DFT results

When Ag3Ti3Hf3Hg2Mg (Cmm2, orthorhombic) is calculated with MACE-MPA-0 (machine-learned potential), the bulk modulus is 84 GPa. We ran optB88-vdW on a neutral vacant Ag site (next to 12 Ag) in Ag7Rh (Fm-3m, cubic) (32-atom cell) and found that its density of states within about 0.4 eV of the Fermi level is 0.478 states/eV per atom. We ran DFT-PBEsol on the (010) Ta2Mg2O7 surface (P-1, triclinic) (5.1 Å film) and found that its surface energy is 0.84 J/m². We ran DFT-r2SCAN on a slab cut parallel to the (10-10) plane of AlCu2Ba (about 7 Å thick (on the ordered crystal's own axes), with Au for the outermost Cu) (remark: doubtful) and found that its density of states within about 0.2 eV of the Fermi level is 0.467 states/eV per atom. We ran DD-RSH-CAM on neutral interstitial N in Cu2Sr5O8 (I4/mmm, tetragonal) (45-atom cell) and found that its calculated widest gap near the Fermi level is 1.844 eV, its calculated gap between filled and empty levels is 1.844 eV, its net spin moment of the cell is 1 μB and its largest spin moment on one atom is 0.820 μB. When the (001) MgCa4 surface (P-42_1c, tetragonal) (15.4 Å film) is calculated with DFT (LDA) (remark: doubtful), the density of states within about 0.2 eV of the Fermi level is 1.289 states/eV per atom. We ran PET-OMat-S (machine-learned potential) on Cu2SiSe4 (I-42m) and found that its volume is 22.7 Å³ per atom. We ran MGGAC on the (101) Ru2CsAs2 surface (I4/mmm, tetragonal) (7.7 Å film) and found that its density of states within about 0.2 eV of the Fermi level is 0.686 states/eV per atom. When a neutral vacant O site (site 5 of 8) in Zr3HfO8 (Cm, monoclinic) (36-atom cell) is calculated with DFT-HSE06, the calculated widest gap near the Fermi level is 3.731 eV and the calculated gap between filled and empty levels is 1.926 eV. When La replacing Hf (site 1 of 2) in SnHfS4 (P3m1, trigonal) (1 in 6) is calculated with r2SCAN+rVV10 (remark: doubtful), the net spin moment of the cell is 0.375 μB and the largest spin moment on one atom is 0.096 μB. We ran DFT-HSE06 on the (11-20) AlHf4C2Te surface (P-6m2, hexagonal) (6.7 Å film) (remark: doubtful: it includes the strain energy of another functional's geometry) and found that its surface energy is 1.97 J/m². We ran DFT-r2SCAN on neutral antisite Si on the Ge sublattice in Ti2SiGe (Pmmm, orthorhombic) (32-atom cell) and found that its density of states within about 0.4 eV of the Fermi level is 0.570 states/eV per atom. When the (100) vanadium(IV) oxide surface (I4/m, tetragonal) (15.0 Å film) is calculated with DFT (LDA), the work function is 5.82 eV. In experiments on VO2 (P21/c), the work function is 4.81 eV. We ran MACE-MPA-0 (machine-learned potential) on a neutral native O interstitial in Pb2ScLiO6 (R3, rhombohedral) (40-atom cell, from the pure elements) and found that its formation energy is 0.96 eV. When Cl replacing S (6-fold site) in ZrSc6S8 (Fm-3m, cubic) (1 in 32) is calculated with DFT-r2SCAN, the density of states within about 0.4 eV of the Fermi level is 0.496 states/eV per atom. We ran mBEEF on Ba2SrZr2PbO9 (P-3m1) and found that its formation energy is -3.04 eV per atom. We ran MACE-MPA-0 (machine-learned potential) on neutral antisite Al on the Ga sublattice (site 1 of 2) in Al5Ga2InP8 (Pm, monoclinic) (32-atom cell, from the pure elements) and found that its formation energy is -0.41 eV. When Ga substituting for Hg in Cd5HgSeTe5 (P3m1) (1 in 4) is calculated with DFT (LDA) (remark: doubtful: it includes the strain energy of another functional's geometry), the substitution energy is 0.20 eV. We ran HSE12s on Zr2RhAu6 (C2/m) and found that its density of states within about 0.2 eV of the Fermi level is 0.314 states/eV per atom. We ran DFT-r2SCAN on AgCu3Pd6Sb2 (Cm, monoclinic) (remark: doubtful: it includes the strain energy of another functional's geometry) and found that its formation energy is -0.23 eV per atom. When neutral antisite Zr on the Hf sublattice in TaZrHf2S8 (C2/m, monoclinic) (36-atom cell) is calculated with vdW-DF-cx, the density of states within about 0.4 eV of the Fermi level is 0.308 states/eV per atom. We ran PBEsol+DMFT on FeTlBr3 (Pnma, orthorhombic) and found that its calculated band gap is 1.70 eV. We ran r2SCAN+SOC on Sn replacing Mg in antifluorite dimagnesium germanide (1 in 32) and found that its substitution energy is 1.86 eV. We ran DFT-HSE06 on SnCd3Pb4Se8 (Pm, monoclinic) and found that its calculated widest gap near the Fermi level is 0.766 eV and its calculated gap between filled and empty levels is 0.766 eV.